| Crystal | Space group | System | Method | Result | lab value |
|---|---|---|---|---|---|
| rutile SnO2 | P42/mnm | +1% biaxial strain in the (100) plane | TASK | computed minimum vertical band gap 2.678 eV | unstrained SnO2 (rutile, P42/mnm): band gap 3.7 eV (0 K) |
| Se<sub>2</sub>PtS<sub>6</sub> | C2/m, monoclinic | - | r2SCAN+D3(BJ) | calculated density 4.842 g cm⁻³; average nearest-neighbor distance 2.432 Å; length of lattice vector a 11.77 Å; cell parameter along the b axis 3.531 Å; lattice constant c 9.984 Å; conventional-cell β 115.7 ° | - |